| crystal | theory | remark | segregation energy referenced to the identical defect in bulk NiSi (negative values favor segregation) [eV] |
|---|---|---|---|
| diffusion of C_i along the (011) twin interface in NiSi (MnP type) | RPBE | not checked against measurements | -0.59 |